Ge5Si7 [P3m1], uniaxially strained by -2% along [1-100]
functional: GFN1-xTB (tight binding)
strain-induced change in total energy: 3.225 meV per atom
σ (uniaxial, tension positive): -2.180 GPa

Pb3CdSSe3 [R3m], -2% biaxial strain in the (0001) plane
functional: PET-OMAD-S (machine-learned potential)
strain-induced change in total energy: 4.085 meV per atom
mean in-plane stress σ∥ (positive = tensile): -1.277 GPa

SnGeTi2O8 [Pmmm], uniaxially strained by +1.6% along [001]
functional: HSE06
remark: doubtful: it includes the strain energy of another functional's geometry
strain-induced change in total energy: 4.912 meV per atom

galena (lead sulfide) [Fm-3m], uniaxially strained by +3% along [110]
functional: PET-OMAD-S (machine-learned potential)
strain-induced change in total energy: 3.129 meV per atom
σ (uniaxial, tension positive): 1.328 GPa

NiAs-type PtSn [P63/mmc], -1.5% uniaxial strain along [0001], other dimensions held
functional: PET-MAD-S 1.6 (machine-learned potential)
strain-induced change in total energy: 4.589 meV per atom
σ (uniaxial, tension positive): -4.920 GPa

trigonal selenium [P3221], -0.5% isotropic strain within the (0001) plane
functional: r²SCAN+D3(BJ)
strain-induced change in total energy: 0.145 meV per atom
mean in-plane stress σ∥ (positive = tensile): -0.099 GPa

ScLuO3 [P3m1], uniaxially strained by -1% along [1-100]
functional: PBEsol
strain-induced change in total energy: 0.063 meV per atom
σ (uniaxial, tension positive): -0.252 GPa

Sn3S4Se2 [Cm], -0.75% isotropic strain within the (001) plane
functional: PET-OMAD-S+D3(BJ) (machine-learned potential)
strain-induced change in total energy: 0.987 meV per atom
mean in-plane stress σ∥ (positive = tensile): -0.990 GPa

technetium mononitride [P63/mmc], +1.2% isotropic strain within the (0001) plane
functional: CHGNet 0.3.0 (machine-learned potential)
strain-induced change in total energy: 2.728 meV per atom
mean in-plane stress σ∥ (positive = tensile): 3.669 GPa

Nb2ZrO6 [Immm], -2.25% isotropic strain within the (001) plane
functional: PBE
remark: doubtful
strain-induced change in total energy: 13.11 meV per atom

tetragonal barium titanate, -0.75% isotropic strain within the (100) plane
functional: CHGNet 0.3.0+D3(BJ) (machine-learned potential)
strain-induced change in total energy: 1.008 meV per atom
mean in-plane stress σ∥ (positive = tensile): -1.603 GPa

Ti2MoFe [P2/m], uniaxially strained by +2% along [001]
functional: EAM (force field)
strain-induced change in total energy: 2.473 meV per atom
σ (uniaxial, tension positive): 2.483 GPa

TiWSi4 [Amm2], -2.4% isotropic strain within the (001) plane
functional: TPSS
remark: doubtful
strain-induced change in total energy: 15.22 meV per atom

NiMn [R-3m], -1.5% isotropic strain within the (0001) plane
functional: MACE-MPA-0 (machine-learned potential)
strain-induced change in total energy: 3.151 meV per atom
mean in-plane stress σ∥ (positive = tensile): -3.161 GPa

AgCuAl3 [P3m1], -2.4% isotropic strain within the (0001) plane
functional: PET-OMat-S (machine-learned potential)
strain-induced change in total energy: 10.04 meV per atom
mean in-plane stress σ∥ (positive = tensile): -4.192 GPa

bismuth ruthenate [Fd-3m], -1% isotropic strain within the (110) plane
functional: LDA
strain-induced change in total energy: 3.075 meV per atom
mean in-plane stress σ∥ (positive = tensile): -4.033 GPa

SrAl6ZrO12 [C2], -1% isotropic strain within the (100) plane
functional: rigid-ion Morse (force field)
strain-induced change in total energy: 1.160 meV per atom
mean in-plane stress σ∥ (positive = tensile): -1.655 GPa

Pd3Ni3GeSi2 [Pm], uniaxially strained by -3% along [100]
functional: PET-OMat-S (machine-learned potential)
strain-induced change in total energy: 4.505 meV per atom
σ (uniaxial, tension positive): -3.576 GPa

TiPtSi2 [Pmmm], uniaxially strained by -1.2% along [010]
functional: PET-OMat-S (machine-learned potential)
strain-induced change in total energy: 0.480 meV per atom
σ (uniaxial, tension positive): -0.222 GPa

NbSiC2 [P3m1], +0.8% isotropic strain within the (0001) plane
functional: PET-OMat-S (machine-learned potential)
strain-induced change in total energy: 1.733 meV per atom
mean in-plane stress σ∥ (positive = tensile): 2.690 GPa

ZrNbN2 [P3m1], +2.25% shear strain between [1-100] and [0001]
functional: r²SCAN
remark: doubtful: it includes the strain energy of another functional's geometry
strain-induced change in total energy: 1.004 meV per atom

NiTi [P21/m], -1.5% isotropic strain within the (010) plane
functional: MEAM (force field)
remark: doubtful: it relaxed to a cell whose proportions differ from the given one's by over 8%
strain-induced change in total energy: 3.040 meV per atom
mean in-plane stress σ∥ (positive = tensile): -2.339 GPa

AlTaN2O [C2/m], +1.6% isotropic strain within the (001) plane
functional: SevenNet-l3i5 (machine-learned potential)
strain-induced change in total energy: 7.562 meV per atom
mean in-plane stress σ∥ (positive = tensile): 6.149 GPa

GaAlO3 [Cm], +1.5% isotropic strain within the (001) plane
functional: PBEsol
strain-induced change in total energy: 4.933 meV per atom
mean in-plane stress σ∥ (positive = tensile): 5.260 GPa